Ag₂Ca₃(100) surface [P4/mbm], 16.0 Å film / HSE06 hybrid DFT (remark: doubtful) / density of states within about 0.2 eV of the Fermi level 0.573 states/eV per atom
Ga₇P₅Sb₂ [Cm], substitutional Zn on the Ga site (site 3 of 7), 1 in 21 / r2SCAN0 (remark: doubtful) / net spin moment of the cell 0.000 μB / largest spin moment on one atom 0.000 μB